First-principles data

When a Ga vacancy (V_Ga) in GaIr₂Nb₂Sb in I-42d is calculated with r²SCAN with HSE06 band edges, the unpaired electrons (charge +2) is 1.

When Br replacing Te (Br_Te) in marcasite-type RuTe₂ is calculated with r²SCAN with HSE06 band edges, the unpaired electrons (charge +1) is 0.00, the unpaired electrons (charge 0) is 1 and the unpaired electrons (charge -1) is 0.00.

We ran r²SCAN with HSE06 band edges on a Ti interstitial (Tiᵢ) in Ti₃O₃N₂ in Cmcm (remark: further charges may be stable) and found that its unpaired electrons (charge +4) is 0.00, its unpaired electrons (charge +3) is 1 and its unpaired electrons (charge +2) is 2.

We ran r²SCAN with HSE06 band edges on Sb replacing Ge (Sb_Ge) in orthoenstatite-type MgGeO₃ (site 8c at 0.04 0.73 0.65) and found that its unpaired electrons (charge +1) is 0.00, its unpaired electrons (charge 0) is 1 and its unpaired electrons (charge -1) is 0.00.

When a Li interstitial defect (Liᵢ) in celestite (SrSO₄) is calculated with r²SCAN with HSE06 band edges (remark: further charges may be stable), the unpaired electrons (charge +1) is 0.00 and the unpaired electrons (charge 0) is 1.

We ran r²SCAN with HSE06 band edges on a Sc vacancy (V_Sc) in ScBa₂O₃F in I4mm and found that its unpaired electrons (charge +2) is 1, its unpaired electrons (charge +1) is 0.00, its unpaired electrons (charge -2) is 1 and its unpaired electrons (charge -3) is 0.00.

We ran r²SCAN with HSE06 band edges on Rb vacancy in CsRb2CdH5 in I4/mcm (remark: further charges may be stable) and found that its unpaired electrons (charge 0) is 1 and its unpaired electrons (charge -1) is 0.00.

When a Sb interstitial (Sbᵢ) in monoclinic NaSbS₂ is calculated with r²SCAN with HSE06 band edges (remark: further charges may be stable), the unpaired electrons (charge +3) is 0.00, the unpaired electrons (charge +1) is 0.00, the unpaired electrons (charge 0) is 1 and the unpaired electrons (charge -1) is 0.00.

When a Sb-on-Al antisite (Sb_Al) in AlIn₃Sb₄ in I-42m is calculated with r²SCAN+rVV10 with HSE06 band edges, the unpaired electrons (charge +2) is 0.00, the unpaired electrons (charge +1) is 1 and the unpaired electrons (charge 0) is 0.00.

We ran r²SCAN with HSE06 band edges on Zr replacing Sc (Zr_Sc) in GaScSr₂S₅ in Cmc2₁ (remark: further charges may be stable) and found that its unpaired electrons (charge +1) is 0.00 and its unpaired electrons (charge 0) is 1.

We ran r²SCAN with HSE06 band edges on interstitial Ni in α-Al2O3 in R-3c and found that its unpaired electrons (charge +4) is 0.00, its unpaired electrons (charge +3) is 1, its unpaired electrons (charge +2) is 2, its unpaired electrons (charge +1) is 1, its unpaired electrons (charge 0) is 0.00 and its unpaired electrons (charge -2) is 0.00.

When a B vacancy (V_B) in Sr₆CaHfB₆O₁₈ in R-3 is calculated with r²SCAN with HSE06 band edges (remark: further charges may be stable), the unpaired electrons (charge +2) is 1, the unpaired electrons (charge +1) is 0.00, the unpaired electrons (charge 0) is 1, the unpaired electrons (charge -1) is 0.00 and the unpaired electrons (charge -3) is 0.00.

We ran r²SCAN+rVV10 with HSE06 band edges on a K-on-La antisite (K_La) in LaKTe₂ in R-3m (remark: further charges may be stable) and found that its unpaired electrons (charge -1) is 1 and its unpaired electrons (charge -2) is 0.00.

We ran r²SCAN with HSE06 band edges on Mn replacing vanadium (Mn_V) in VK₃O₃S in P2₁/m (remark: further charges may be stable) and found that its unpaired electrons (charge +1) is 1, its unpaired electrons (charge 0) is 2 and its unpaired electrons (charge -1) is 3.

When N on Si's site in Os2Si3 in Pbcn (site 8d at 0.13 0.4 0.4) is calculated with r²SCAN with HSE06 band edges (remark: further charges may be stable), the unpaired electrons (charge +1) is 0.00, the unpaired electrons (charge 0) is 1, the unpaired electrons (charge -1) is 0.00 and the unpaired electrons (charge -3) is 0.00.

We ran r²SCAN with HSE06 band edges on an O vacancy (V_O) in Sr₃GeO₅ in P4/ncc (site 4c at 0.25 0.25 0.21) (remark: further charges may be stable) and found that its unpaired electrons (charge +2) is 0.00, its unpaired electrons (charge +1) is 1 and its unpaired electrons (charge 0) is 0.00.